Compound	Space group	Method	Formation energy from the elements [eV/atom]
orthorhombic Cu2N3RhSr	Pmm2, orthorhombic	DFT (r2SCAN)	-0.1
orthorhombic CoMnN2Sr	Pmmn, orthorhombic	DFT (r2SCAN)	-0.6
TbFeC	P42/mmc	DFT (r2SCAN)	-0.3
monoclinic C6HfTi5	C2/m, monoclinic	DFT (r2SCAN)	-1.0
hexagonal O5Sn3Te	P-62m, hexagonal	r2SCAN+rVV10	-1.4
Sr2CaH6	P21/c	DFT (r2SCAN)	-0.7
SrTh2H6	P-3m1	DFT (r2SCAN)	-0.6
cubic Ni2O7Tl2	Fd-3m, cubic	DFT (r2SCAN)	-0.9
trigonal Al2B5	P-3m1, trigonal	DFT (r2SCAN)	0.0
monoclinic In6Nb3Si	Cm, monoclinic	DFT (r2SCAN)	-0.2
orthorhombic CaCoInSiV4	Cmcm, orthorhombic	DFT (r2SCAN)	-0.4
orthorhombic MnRh3Sb4	Pmc21, orthorhombic	r2SCAN+rVV10	-0.4